Formula; System; Method; Remark; Result
TiN (100), bare; "reaction Ru(acac)2(CO)2 → C12H13O6Ru* + H* (by C-H scission, with the H going to the surface's N; Ru(acac)2(CO)2 = bis(acetylacetonato)dicarbonylruthenium), A = 1.78 nm² per cell"; r²SCAN+rVV10; not checked against measurements; reaction energy before product desorption, relative to the separated reactants, with the surface annealed -2.98 eV
W(110), with half a layer of O in threefold hollows (2×1); "reaction MoCl5 → MoCl4* + Cl* at a full inhibitor layer of butanethiol (bound by BuSH → C4H9S* + ½ H2; 5.3 per nm²), less one molecule per cell,, 1.70 nm² cell"; r²SCAN+rVV10; "not checked against measurements; a product has no bond to the surface, and might desorb; the reference layer relaxed to a lower form"; reaction energy from the separated reactants to the adsorbed products -1.81 eV
amorphous SiO2 with 4.1 OH per nm²; "reaction O-[C3H9Si]* + LaCp3 → O-La(C5H5)2* + [C3H9Si]C5H5 (LaCp3 = tris(cyclopentadienyl)lanthanum) at a full inhibitor layer of (dimethylamino)trimethylsilane (bound by SiMe3(NMe2) + H* → SiC3H9* + C2H7N; 2.8 per nm²), 1.45 nm² cell"; ωB97M-V//r²SCAN+rVV10; "not checked against measurements; one patch of a glass that a learned potential made; the slab has a lower form"; "reaction energy from the separated reactants to the adsorbed products 0.51 eV; reaction energy from the separated reactants to the separated products 0.67 eV"
hydroxylated monoclinic HfO2(-111), with 2.3 terminal OH and 2.3 bridging OH per nm²; "reaction O-[C3H9Si]* + MoO2Cl2 → O-MoO2Cl* + [C3H9Si]Cl at a full inhibitor layer of (dimethylamino)trimethylsilane (bound by SiMe3(NMe2) + H* → SiC3H9* + C2H7N; 3.1 per nm²), 1.31 nm² cell"; rev-vdW-DF2//r²SCAN+rVV10; not checked against measurements; "reaction energy from the separated reactants to the adsorbed products -0.86 eV; reaction energy from the separated reactants to the separated products -0.82 eV"
hydroxylated (-111) surface of monoclinic ZrO2, with 4.5 bridging OH groups per nm²; "reaction [C2H5O]* + MoCl5 → Cl* + [C2H5O]MoCl4 at a full inhibitor layer of ethanol (bound by EtOH + OH* → C2H5O* + H2O; 4.5 per nm²), A = 1.33 nm² per cell"; optB88-vdW//r²SCAN+rVV10; "not checked against measurements; in the adsorbed product the ligand only bridges to the surface"; reaction energy from the separated reactants to the adsorbed products -2.01 eV
bare Cu(111); "reaction Ru(PhEt)(Et-chd) → Ru(Et-chd)* + PhEt* (Ru(PhEt)(Et-chd) = (1-ethyl-1,4-cyclohexadiene)(ethylbenzene)ruthenium) at a full inhibitor layer of 3-hexyne (bound by hexyne → C6H9* + ½ H2; 2.7 per nm²), less one molecule per cell,, 1.48 nm² cell"; r²SCAN+rVV10; "not checked against measurements; the inhibitors move aside, over an unknown barrier"; reaction energy from the separated reactants to the adsorbed products -0.38 eV
clean Ru(0001); reaction imidazole → C3H3N2* + H* (by C-H scission), A = 1.01 nm² per cell; optB88-vdW//r²SCAN+rVV10; not checked against measurements; reaction energy from the separated reactants to the adsorbed products -1.88 eV
wz-CoO(0001) with 5.7 bridging OH nm⁻², as a model of the native oxide on cobalt; reaction O-H* + Mo(cht)(CO)3 → O-Mo(CO)3(cht·H)* (Mo(cht)(CO)3 = tricarbonyl(cycloheptatriene)molybdenum), A = 1.40 nm² per cell; optB88-vdW//r²SCAN+rVV10; "not checked against measurements; this method nearly closes the oxide's gap"; reaction energy from the separated reactants to the adsorbed products -0.73 eV
hydrogen-terminated silicon (110) surface with one H atom on each topmost Si; reaction MoOCl4 → MoOCl3* + Cl* (opening one of the surface's Si-Si bonds), A = 1.25 nm² per cell; r²SCAN+rVV10; "not checked against measurements; a structure isn't fully relaxed; the path runs on past a lower product"; reaction energy from the separated reactants to the adsorbed products 0.44 eV
clean Mo(110); "reaction [C4H9S]* + ZnEt2 → Et* + [C4H9S]ZnEt (ZnEt2 = diethylzinc) at a full inhibitor layer of butanethiol (bound by BuSH → C4H9S* + ½ H2; 5.9 per nm²), A = 1.54 nm² per cell"; optB88-vdW//r²SCAN+rVV10; not checked against measurements; reaction energy from the separated reactants to the separated products 3.00 eV
amorphous TiO2 (4.1 OH/nm²) after O-H* + RuCp2 → O-Ru(C5H5)* + CpH; reaction Ru(C5H5)* + H2 → RuH* + CpH, A = 1.46 nm² per cell; rev-vdW-DF2//r²SCAN+rVV10; "not checked against measurements; a structure isn't fully relaxed; one patch of a glass that a learned potential made; the reference surface relaxed to a lower form"; reaction energy from the separated reactants to the separated products 2.91 eV
a-Si3N4 with 4.3 NH2/nm² and 4.3 NH/nm²; "reaction N-H* + MoO2Cl2 → N-MoO2Cl* + HCl at a full inhibitor layer of octylphosphonic acid (bound by OctPO3H2 + NH2* → PC8H18O3* + NH3; 4.3 per nm²), less one molecule per cell,, A = 1.16 nm² per cell"; HSE06-D3(BJ)//r²SCAN+rVV10; "not checked against measurements; its edge-sharing tetrahedra may be unusually reactive; one patch of a glass that a learned potential made; the reference layer relaxed to a lower form; the slab has a lower form"; reaction energy from the separated reactants to the adsorbed products 0.01 eV
Si0.5Ge0.5(100) surface in which each Si–Ge dimer has OH on Si and H on Ge, with the OH alternating between the two sides of the row; "reaction Ru(tmm)(CO)3 → Ru(tmm)(CO)2* + CO (Ru(tmm)(CO)3 = tricarbonyl(trimethylenemethane)ruthenium) at a full inhibitor layer of (dimethylamino)trimethylsilane (bound by SiMe3(NMe2) + H* → SiC3H9* + C2H7N; 3.3 per nm²), less one molecule per cell,, A = 1.22 nm² per cell"; optB88-vdW//r²SCAN+rVV10; "not checked against measurements; one random arrangement of the alloy"; reaction energy from the separated reactants to the separated products 0.79 eV
Mo native oxide, modeled as a-MoO3 with 4.1 OH/nm²; "reaction MoCl5 → MoCl4* + Cl* at a full inhibitor layer of (dimethylamino)trimethylsilane (bound by SiMe3(NMe2) + H* → SiC3H9* + C2H7N; 2.7 per nm²), less one molecule per cell,, A = 1.46 nm² per cell"; rev-vdW-DF2//r²SCAN+rVV10; "not checked against measurements; a surface atom is drawn up, over an unknown barrier; one patch of a glass that a learned potential made"; reaction energy from the separated reactants to the adsorbed products -0.71 eV
clean β-Mo2N-type tetragonal W2N(001); "reaction MoO2Cl2 → MoO2Cl* + Cl* at a full inhibitor layer of (dimethylamino)trimethylsilane (bound by SiMe3(NMe2) → SiC5H14N* + ½ H2; 2.0 per nm²), A = 1.46 nm² per cell"; optB88-vdW//r²SCAN+rVV10; "not checked against measurements; its electronic state is in doubt; the slab has a lower form"; reaction energy from the separated reactants to the adsorbed products -5.36 eV